Calculated properties

We ran PW91 on a Cr_{V} center in WVC2 in Pmm2, no. 25 (12.5% Cr) and found that its density of states within about 0.4 eV of the Fermi energy is 0.565 states/eV per atom.
When A15 Ti3Ir in Pm-3n is calculated with LAK (remark: doubtful: the average over energy may be far from the value at the Fermi level itself, and can even change the other way), the density of states within about 0.4 eV of the Fermi energy is 1.146 states/eV per atom.
We ran DFT-PBEsol on Hf6Al2CN in C2/m, no. 12 and found that its density of states within about 0.4 eV of the Fermi energy is 0.536 states/eV per atom.
When an As_{S} center (next to 3 Zr) in ZrMoS4 in P-6m2, no. 187 (25% As) is calculated with DFT-PBE, the density of states within about 0.4 eV of the Fermi energy is 0.281 states/eV per atom.
When an O_{N} center (site 1 of 2) in HfZr2N3 in Immm, no. 71 (6.67% O) is calculated with DFT-r2SCAN, the density of states within about 0.4 eV of the Fermi energy is 0.321 states/eV per atom.
We ran DFT-PBE on RhO2 in P42/mnm and found that its density of states within about 0.4 eV of the Fermi energy is 0.594 states/eV per atom.
When PtCuAl4 in I422 is calculated with r2SCAN+rVV10, the density of states within about 0.4 eV of the Fermi energy is 0.330 states/eV per atom.
We ran optB88-vdW on FeNiB2 in Pmn21 and found that its density of states within about 0.4 eV of the Fermi energy is 0.472 states/eV per atom.